## WMoPd4 (P4/mmm), +4.5% shear strain between [001] and [110]
r²SCAN results
mean nearest-neighbor separation: 2.701 Å
shortest center-to-vertex distance in the Mo coordination polyhedron: 2.699 Å
maximum first-shell Mo–neighbour separation r_max: 2.783 Å

## TeCl4 (I41/amd)
PBEsol+D3(BJ) results
remark: doubtful
mh* (harmonic average over directions): 2.330 mₑ

## Lu2ZnSi (P4/mmm)
rVV10+U results
average band velocity magnitude at EF: 4.655 10⁵ m/s

## Au2Se (Pn-3m)
r²SCAN results
elastic stiffness constant C44: 2.72 GPa
ν (Hill average): 0.482
polycrystalline longitudinal elastic wave velocity vl: 2.699 km s⁻¹
polycrystalline transverse sound velocity: 0.509 km s⁻¹
Debye characteristic temperature from elastic data: 56.66 K